Computed values

At the LAK with a full core hole on r2SCAN geometries level, an O atom (neighbours In at 2.16 Å (which has 6 O), In at 2.16 Å (6 O), In at 2.23 Å (6 O), In at 2.24 Å (6 O)) in In-Ga-Zn oxide (amorphous, 4:1:1 metal atomic ratio) (defect-free, quenched sample 7, 1 eV broadening, energy scale calibrated to ZnO's measured peak) (remark: not checked against measurements; a learned potential made the glass) shows a peak cross-section of the O K-edge absorption (1st of 2 peaks) of 0.94 Mb and a peak cross-section of the O K-edge absorption (2nd of 2 peaks) of 0.80 Mb.
According to HSE06, a substitutional sulfur atom adjacent to the nickel interstitial in c-Si (in its lowest form at each charge) has a change in formation energy at a hydrostatic volume change of -1.5% (charge +2, Fermi level at the valence band top) of 65 meV, a change in formation energy at a hydrostatic volume change of +1.5% (charge +2, Fermi level at the valence band top) of -64 meV, a change in formation energy at -2% biaxial strain in the (001) plane in the most favourable orientation (charge +2, Fermi level at the valence band top) of 240 meV, a change in formation energy at +2% biaxial strain in the (001) plane in the most favourable orientation (charge +2, Fermi level at the valence band top) of 184 meV, a change in formation energy at -1% strain under uniaxial stress along [110] in the most favourable orientation (charge +2, Fermi level at the valence band top) of 149 meV and a change in formation energy at +1% strain under uniaxial stress along [110] in the most favourable orientation (charge +2, Fermi level at the valence band top) of 17 meV.
At the ωB97M-V//ωB97X-D3(BJ) level, the gas-phase ligand exchange Nb((CH3)3CN)(N(CH3)2)3 + AlH(CH3)2 → NbH((CH3)3CN)(N(CH3)2)2 + Al(N(CH3)2)(CH3)2 (remark: not checked against measurements) shows a reaction enthalpy at 298 K of -12.0 kJ/mol, a Gibbs energy of reaction at 100 °C and 1 bar of -18.4 kJ/mol, a Gibbs energy of reaction at 200 °C and 1 bar of -20.5 kJ/mol, a Gibbs energy of reaction at 300 °C and 1 bar of -22.6 kJ/mol and a Gibbs energy of reaction at 400 °C and 1 bar of -24.7 kJ/mol.
According to PBE0-D3(BJ)//ωB97X-D3(BJ), ZrF4 + (CH3)2NNH2 → Zr(CH3N(CH3)NH)F3 + HF (protonolysis, gas phase) (remark: the same calculation in ωB97M-V missed its lab check on transition metals' reaction enthalpies) has a reaction enthalpy at 298 K of 49.0 kJ/mol.
At the PBEsol level, the band of the torsion of CH3 bonded to N (mixed with the skeletal bend at N bonded to two C and In; skeletal bend at In bonded to N and three P; one mode per cell) at the reacting site after the step SiMe3(NMe2) → SiMe3* + NMe2* on bare InP(110) (1.5 nm² cell) (remark: not checked against measurements; the product may have lower forms; rough, from few k-points) shows an infrared intensity (per cell, summed over both in-plane directions) of 1.9 km/mol.
According to RPBE//rev-vdW-DF2, SiH(CH3)3(ads) → SiH(CH3)2(ads) + CH3(ads) on F-covered Mo(110), initial F coverage 10.7 atoms nm⁻² (1.12 nm² cell) (remark: the layer rearranges into a higher form than its reference, and a lower one may exist; the layer has a lower arrangement that the search missed; only an estimate, as no saddle converged) has an activation barrier from the adsorbed reactant of 2.06 eV.
According to r2SCAN, an O atom (bonded to 1 In and 3 Ga; to 1 In and 2 Ga without the defect; 3.26 Å from the defect) at interstitial H (charge +1; as a hydroxyl; nearest metals Ga at 2.3 Å, Ga at 2.7 Å, In at 2.7 Å, Ga at 2.8 Å and Ga at 2.9 Å) in a-InGaO (In:Ga = 1:2) (remark: not checked against measurements; a learned potential made the glass; includes a lasting rearrangement of the glass; without the cell's charged background, about 0.2 eV higher per unit of positive charge; with the core hole its sign may differ) has an initial-state O 1s binding-energy shift (relative to its element's mean in the defect-free film) of 0.08 eV and an initial-state O 1s binding-energy shift (relative to the same atom without the defect) of 0.13 eV.
According to DD-PBE0 on HSE06 geometries, an yttrium atom occupying a zirconium lattice site in zircon-type ZrSiO4 (charge +1, spin 1, about C1 symmetry, nucleus: O with 1 Si at 1.66 Å and 2 Zr at 2.22 to 2.29 Å, 6.87 Å from the atom with the most spin) (remark: the sign means little, as η is near 1) has a quadrupole coupling eQVzz/h of ¹⁷O of 4.20 MHz.
According to r2SCAN, a Zn atom (bonded to 5 O; 3.09 Å from the defect) at an O vacancy with one H 2.1 Å away (charge -1; as H on metal; the missing O was bonded to 3 In and 1 Zn; the metals nearest to the vacant site are Zn at 1.7 Å, In at 1.7 Å, In at 2.1 Å, In at 2.6 Å and Zn at 3.6 Å) in amorphous In-Ga-Zn oxide (In:Ga:Zn = 2:1:2) (remark: not checked against measurements; a learned potential made the glass; it may ionize in a larger cell; metals trap two of the electrons, and in HSE06 such forms are almost never as stable as charge +1; without the cell's charged background, about 0.2 eV higher per unit of positive charge; with the core hole its sign may differ) has an initial-state Zn 1s binding-energy shift (relative to its element's mean in the defect-free film) of -0.25 eV and an initial-state Zn 1s binding-energy shift (relative to the same atom without the defect) of -0.14 eV.
At the optB86b-vdW level, a bilayer of ZrSSe (Se-Zr-S from the bottom) on ZrSSe (S-Zr-Se from the bottom) sliding from AbC AcB to AbC BaC stacking (sites lettered from the bottom, anions in capitals) (remark: not checked against measurements; sensitive to the choice of valence shells) shows an energy of a shear domain wall (Frenkel-Kontorova model) of 0.654 eV/nm, an energy of a tensile domain wall (Frenkel-Kontorova model) of 1.035 eV/nm and a width of a tensile domain wall (Frenkel-Kontorova model) of 6.67 nm.
At the LAK on r2SCAN geometries level, an O atom (bonded to 1 Ga and 3 Zn; 2.79 Å from the defect) at interstitial H (charge -1; as a hydroxyl; nearest metals Zn at 2.3 Å, Zn at 2.4 Å, Zn at 2.4 Å, Zn at 2.7 Å and Ga at 2.9 Å) in a-GaZnO (Ga:Zn = 1:2) (remark: such values missed their lab check; a learned potential made the glass; it may ionize in a larger cell; metals trap two of the electrons, and in HSE06 such forms are almost never as stable as charge +1; includes a lasting rearrangement of the glass) shows a quadrupole coupling C_Q of ¹⁷O of -1.24 MHz.
According to r2SCAN with semicore states, a Ga atom (bonded to 4 O at 1.81 to 1.93 Å) in amorphous In-Ga oxide (In:Ga = 1:5) (defect-free, quenched sample 3) (remark: such values missed their lab check; a learned potential made the glass) has a quadrupole coupling C_Q of ⁷¹Ga of -25.4 MHz.
At the ωB97X-D3(BJ) level, the gas-phase reaction Sn(CH3)3I + HI → Sn(CH3)2I2 + CH4 shows a Sn-I distance (new bond in the first product) of 2.64 Å, a Sn-I Mayer bond order (new bond in the first product) of 1.01, a Hirshfeld charge on the Sn in the first product of 0.43 e, a H-C distance (new bond in the second product) of 1.10 Å and a H-C Mayer bond order (new bond in the second product) of 1.00.
At the r2SCAN level, a Ga atom (bonded to 5 O; 3.37 Å from the defect) at interstitial H (charge -1; as a hydroxyl; nearest metals Ga at 2.4 Å, Ga at 2.6 Å, Ga at 2.7 Å, Zn at 3.0 Å and Ga at 3.2 Å) in a-GaZnO (Ga:Zn = 5:1) (remark: not checked against measurements; a learned potential made the glass; metals trap two of the electrons; without the cell's charged background, about 0.2 eV higher per unit of positive charge; with the core hole its sign may differ) shows an initial-state Ga 1s binding-energy shift (relative to its element's mean in the defect-free film) of -0.45 eV and an initial-state Ga 1s binding-energy shift (relative to the same atom without the defect) of -0.09 eV.
At the r2SCAN molecular dynamics level, a primary N recoil in hexagonal GaN (space group P6_3mc) (wurtzite structure, bonded to 4 Ga, 192-atom cell at 0 K, kicked along [0.19 0.81 -1 0.17], 14° from pointing at a bonded neighbour, on a line that passes 0.5 Å from the Ga atom 1.9 Å ahead, one trajectory after a recoil of 20.6 eV) (remark: an atom ends near the limit at which its site counts as vacant) shows a number of vacant Ga sites left of 0.00 and a number of vacant N sites left of 1.
At the HSE06 level, N on Si's site near the interface of HfO2 on Si(001) (1.8 Å into the Si from interface 1, the upper (001) face of Si against HfO2) (remark: one site in one model; a metastable level; includes a wider rearrangement of the stack; its rebonding leaves an atom further out short of a bond; this method missed its lab check) shows a transition level above valence band of Si (-2/-3) of 0.89 eV.
At the HSE06 ΔSCF on r2SCAN geometries level, an indium atom occupying a gallium lattice site adjacent to a native gallium interstitial in monoclinic Ga2O3 (charge +3, on the Ga site with 4 O at 1.84 to 1.87 Å and the Ga site with 6 O at 1.94 to 2.07 Å, atom: O with 3 Ga at 1.90 to 2.06 Å and 1 In at 2.22 Å, 2.2 Å from the defect) (remark: such values missed their lab check) shows a core-level O 1s binding-energy shift (relative to the same site in the perfect crystal) of 1.53 eV and a core-level O 1s binding-energy shift (relative to the mean over O's sites in the perfect crystal) of 1.63 eV.
According to PBEsol on HSE06 geometries, a germanium atom occupying an aluminum lattice site adjacent to a magnesium atom occupying an aluminum lattice site in 2H-AlN (charge +1, spin 1/2, about Cs symmetry, nucleus: Al with 4 N at 1.89 Å, 2.86 Å from the atom with the most spin) has a quadrupole coupling eQVzz/h of ²⁷Al of 1.40 MHz and a net spin on the atom (in its Voronoi cell) of -0.002 electrons.
At the HSE06 level, antisite arsenic on the gallium sublattice adjacent to the gallium vacancy in zinc-blende GaAs (space group F-43m) (net spin 1 μB at charge 0 and 0 μB at charge -1) shows a mass-weighted displacement ΔQ between the charge states (0/-1) of 3.05 amu^½ Å and a largest displacement of an atom between the charge states (0/-1) of 0.20 Å.
According to PBEsol ΔSCF on r2SCAN geometries, a sulfur atom occupying an oxygen lattice site adjacent to a tungsten atom occupying a hafnium lattice site in baddeleyite-type HfO2 (charge +2, on the O site with 3 Hf at 2.04 to 2.14 Å, atom: S with 1 W at 2.28 Å, 4 Hf at 2.43 to 3.21 Å and 7 O at 2.60 to 2.92 Å, part of the defect) (remark: such values missed their lab check, which had only other elements) has a core-level S 2p binding-energy shift (relative to S on O's site at charge 0) of 0.97 eV.
According to LAK on r2SCAN geometries, an O atom (bonded to 4 Zn; 3.19 Å from the defect) at an O vacancy holding two H (charge +2; as one H on metal and a hydroxyl; the missing O was bonded to 4 Zn; nearest metals Zn at 1.9 Å, Zn at 1.9 Å, Zn at 2.1 Å, Zn at 3.2 Å and Zn at 3.4 Å) in a-InZnO (In:Zn = 1:3) (remark: such values missed their lab check; a learned potential made the glass) has a quadrupole coupling C_Q of ¹⁷O of -1.18 MHz.
According to PBEsol + Kubo-Greenwood, random substitution of nickel by rhodium in orthorhombic NiSi (space group Pnma) (12.0 per 100 lattice sites, or 24% of the Ni sites, atoms at rest, averaged over directions) (remark: a cell changed shape, which a film might not allow) has a residual resistivity of 43.3 μΩ cm and a residual resistivity per defect concentration of 3.6 μΩ cm per % of sites.
At the PW6B95-D3(BJ)//ωB97X-D3(BJ) level, the gas-phase ligand-exchange reaction SiHF3 + SiH4 → SiH2F2 + SiH3F (remark: not checked against measurements) shows an activation enthalpy at 298 K (from separated reactants, singlet path) of 165.9 kJ/mol.
According to r2SCAN, a pair of substitutional titanium (replacing iridium) and interstitial hydrogen atoms in cubic Ir (space group Fm-3m) (108-site supercell, 2.04 Å apart, sharing 4 host neighbours, H beside 5 Ir) has a shortest H-Ir distance of 1.93 Å.
At the RPBE ΔSCF on r2SCAN+rVV10 geometries level, a surface Ta atom (bonded to 10 Ta, and to N of the adsorbate; 0.3 Å above the adsorbate-free surface's top heavy atom; one of 4 alike) beside the adsorbed product of the step Hf(NMe2)4 → Hf(NMe2)3* + NMe2* on clean Ta(110) (coverage 0.81 per nm²) (remark: its lab check passed, but had no case like this; the product may have lower forms) shows a core-level Ta 4f7/2 binding energy (from the Fermi level, calibrated to one measured line) of 22.13 eV and a core-level Ta 4f7/2 binding-energy shift (relative to the substrate's own line) of 0.56 eV.
At the r2SCAN+rVV10 level, the reaction Si-C + HBr → Si-Br + H-C of one molecule with one Si-C bond in Si40C44H60 model of a-SiC:H at 42 at% H (at one 1.88 Å bond picked for a low transition state, with the attacked Si bonded to 3 C and 1 Si, and the leaving C to 2 H and 2 Si at angles of 111°, 111° and 112° to the bond, in the product) (remark: the glass is a bond-switching model) shows a Bader charge of the attacked Si of 1.77 e, a Bader charge of the leaving C of -0.73 e, a Bader charge of the molecule's Br of -0.68 e and a Bader charge of the transferred H of 0.02 e.
According to B3LYP-D4/C-PCM, the first intermediate in the aqueous cleavage of the Si-O bond of Si(OH)3-OHf(OH)3 (a cluster model of a silicate of Hf) by H3PO4 (3 further explicit waters, etchant at 1 mol/L, associative path; at this point: adduct) has a Si-O distance (bond to the leaving group) of 1.613 Å.
According to rev-vdW-DF2, the decomposition of surface-bound RhH(CO)4 to surface-bound Rh(CO)4 and hydrogen adatom on Rh(111) (remark: it probably has a faster way to split) has a Rh-H distance in the transition state (breaking bond) of 2.20 Å, a magnitude of the transition state's imaginary frequency (rigid slab) of 262 cm-1, a net Bader charge on the adsorbate in the transition state of -0.52 e and a zero-point correction to the forward barrier of -0.03 eV.
According to a mean-field microkinetic model on optB88-vdW//rev-vdW-DF2 (worse than guessing on published processes), thermal ALD of Co on Co(0001) from Co(iPr-amd)2, then SiH4 (doses: 10 Pa for 2 s then 100 Pa for 10 s, with 5 s purges, iPr-amd: N,N'-diisopropylacetamidinate) (remark: this model missed its lab check; the precursor already loosens a ligand as it lands; the model has no sink for the precursor's carbon, so any that stays limits growth; saturation is unsure, as dense layers rebuild the surface; no growth of Co, with solid Si favoured; that may be false, as this functional puts deposition too far uphill) has a net Co growth per cycle (100 °C) of 0.00 atoms/nm², a net Co growth per cycle (200 °C) of 0.00 atoms/nm², a net Co growth per cycle (300 °C) of 0.00 atoms/nm² and a net Co growth per cycle (400 °C) of 0.00 atoms/nm².
According to harmonic transition-state theory on rev-vdW-DF2, the reaction W(cyclo[CCHCHCHCHCH])* → W* + cyclo[CCHCHCHCHCH]* on W(110) (remark: this method missed its lab check on barriers; an adsorbate's ring lies on the surface, and has nearly left its metal) has a log10 of the forward rate constant in s⁻¹ (200 °C) of 4.3, a log10 of the forward rate constant in s⁻¹ (300 °C) of 5.8 and a log10 of the forward rate constant in s⁻¹ (400 °C) of 6.9.
According to BEEF-vdW on rev-vdW-DF2 geometries, an ordered monolayer of the phosphonic acid C12H27O3P (R-PO(OH)2 → RPO3* + H2, R = dodecyl) on clean Ag(111) (4.63 molecules per nm², 1 per cell) (remark: this kind of calculation missed its lab check; such changes were mostly too negative) has a change in work function on coating of 0.77 eV.
According to r2SCAN, V_O near the SiO2/4H-SiC interface, polar (0001) and (000-1) faces (3.1 Å into the amorphous SiO2 from interface 1, the Si face, (0001), of 4H-SiC against SiO2, total charge +1, reaction: Si-H-Si → Si-Si + H on a nearby anion) (remark: one path at one site in one model; only H's modes are counted; not checked against measurements) has a zero-point correction to the forward barrier (with hydrogen) of -0.064 eV, a zero-point correction to the forward barrier (with deuterium) of -0.045 eV, a zero-point correction to the reverse barrier (with hydrogen) of -0.130 eV, a zero-point correction to the reverse barrier (with deuterium) of -0.092 eV, a zero-point correction to the reaction energy (with hydrogen) of 0.066 eV and a zero-point correction to the reaction energy (with deuterium) of 0.047 eV.